## ordered Nb0.5Ta0.5S1.75Te0.25 (#6)
HSE06+D3(BJ) results
E_f: -1.2 eV/atom